zinc-blende aluminium phosphide, substitutional Ta impurity at the Al site, defects of charge +2, ignoring scattering from mobile carriers | r2SCAN + T-matrix and Boltzmann transport (remark: this method missed its lab check on dopants that give free carriers; the defect's scattering is probably a little low) | n_defect for a 10% reduction in κ_L at 300 K 1.4e+18 per cm³ | n_defect for a 50% reduction in κ_L at 300 K 3.3e+19 per cm³
aluminum nitride, substitutional Au impurity at the Al site, charge state 0, 2 unpaired spins, isotropic average | r2SCAN + T-matrix and Boltzmann transport (remark: this method missed its lab check; leaves out scattering by the defect's spin or reorientation; rough, as its electronic state depends on the k-points) | n_defect for a 10% reduction in κ_L at 300 K 8.6e+17 per cm³ | n_defect for a 50% reduction in κ_L at 300 K 2.7e+19 per cm³
germanium, S substitutional, defects of charge +2, ignoring scattering from mobile carriers | r2SCAN + T-matrix and Boltzmann transport (remark: this method missed its lab check on dopants that give free carriers) | n_defect for a 10% reduction in κ_L at 300 K 3e+19 per cm³ | n_defect for a 50% reduction in κ_L at 300 K 4.3e+20 per cm³
indium(III) phosphide, interstitial C, charge state 0, 2 unpaired spins | r2SCAN + T-matrix and Boltzmann transport (remark: this method missed its lab check; leaves out scattering by the defect's spin or reorientation; rough, as an atom is too loosely held to be harmonic) | n_defect for a 10% reduction in κ_L at 300 K 1.1e+18 per cm³ | n_defect for a 50% reduction in κ_L at 300 K 3.1e+19 per cm³
silicon, I substitutional, net charge: +2, unpaired electrons: 1, free-carrier scattering omitted | HSE06 (partly with r2SCAN force constants) + T-matrix and Boltzmann transport (remark: the same calculation in r2SCAN missed its lab check on dopants that give free carriers; leaves out scattering by the defect's spin or reorientation; from a small supercell, whose images affect the defect strongly) | n_defect for a 10% reduction in κ_L at 300 K 1.5e+18 per cm³ | n_defect for a 50% reduction in κ_L at 300 K 3.5e+19 per cm³
boron nitride (F-43m, #216), substitutional Zr impurity at the B site, charge state q = 0, spin S = 1/2 | PBEsol (partly with r2SCAN force constants) + T-matrix and Boltzmann transport (remark: the same calculation in r2SCAN missed its lab check; leaves out scattering by the defect's spin or reorientation; from a small supercell, whose images affect the defect strongly; the force constants are rough; sensitive to a small gap between the defect's levels) | n_defect for a 10% reduction in κ_L at 300 K 2.1e+18 per cm³ | n_defect for a 50% reduction in κ_L at 300 K 3.4e+19 per cm³
beta-Ga2O3 (C2/m), interstitial P, charge +5, no free-carrier scattering, averaged over directions | PBEsol (partly with r2SCAN force constants) + T-matrix and Boltzmann transport (remark: the same calculation in r2SCAN missed its lab check on dopants that give free carriers; the defect's scattering is probably a little low; rough, as a distortion around the defect is nearly unstable) | n_defect for a 10% reduction in κ_L at 300 K 5.2e+18 per cm³ | n_defect for a 50% reduction in κ_L at 300 K 8.3e+19 per cm³
m-zirconium dioxide, interstitial Ni, direction-averaged, defect charge +2, carrier-phonon scattering not included | r2SCAN + T-matrix and Boltzmann transport (remark: this method missed its lab check on dopants that give free carriers; the defect's scattering is probably a little low; the host's anharmonic force constants fit less well than usual) | n_defect for a 10% reduction in κ_L at 300 K 7.6e+19 per cm³